formula; case; method; remark; result
Ge(100)-(2×1) with 0.5 ML OH and 0.5 ML H, one of each per dimer, every OH on the same side of the dimer row; reaction O-H* + WF6 → O-WF5* + HF (first ligand exchange), 1.28 nm² supercell; r2SCAN+rVV10; -; "d(H–F) at the TS (bond formed) 1.08 Å; d(W–O) at the TS (bond formed) 1.95 Å; TS bond length of the O–H bond that is cleaved 1.29 Å; TS bond length of the W–F bond that is cleaved 2.19 Å; minimum possible magnitude of the imaginary frequency at the saddle point 558 cm-1"
Al-doped CaTiO₃ perovskite with 1 Al on Ti sites and 1 interstitial hydrogen per 8 f.u.; most favorable arrangement found, cell and ions relaxed, space group P1, referred to pseudo-cubic axes a ≤ b ≤ c; PBEsol on r2SCAN+rVV10 geometries; not checked against measurements; "mean Al Born charge Z* parallel to a 3.95 e; average Al Born charge Z* parallel to b 3.98 e; average c-axis Born charge of aluminum 3.49 e; mean O Born charge Z* parallel to a -2.92 e; average O Born charge Z* parallel to b -2.92 e; average c-axis Born charge of oxygen -2.89 e"
*Al(CH₃)Br₂ → *Al(CH₃)Br + *Br over Mo(110); -; rev-vdW-DF2; "this method missed its lab check; no saddle, as the path falls straight to the products; a reactant or product has no intact minimum; further bonds break past the saddle"; apparent activation energy along the proposed path, relative to the reactant in the gas phase -2.83 eV
the gas-phase reaction GeH3(NiPr2) → GeH2 + HNiPr2; -; ωB97M-V//PBE0-D3(BJ); not checked against measurements; "ΔrH(298 K) 129.4 kJ/mol; Gibbs free energy of reaction at 298 K and 1 bar 81 kJ/mol; Gibbs free energy of reaction at 500 K and 1 bar 47 kJ/mol; Gibbs free energy of reaction at 700 K and 1 bar 14 kJ/mol"